DFT results

Crystal, Method, Remark, Result
gas-phase reaction Al(iBu)3 + NH3 → Al(iBu)2(NH2) + isobutane, ωB97M-V//PBE0-D3(BJ), not checked against measurements, 298 K reaction enthalpy -100.5 kJ/mol; reaction free energy at 298 K and 1 bar -108 kJ/mol; reaction free energy at 500 K and 1 bar -116 kJ/mol; reaction free energy at 700 K and 1 bar -124 kJ/mol
Σ27 (115)[1-10] symmetric tilt grain boundary in CsCl-type RhAl, r2SCAN, -, "largest interstitial void radius, measured to the nearest nucleus 2.13 Å"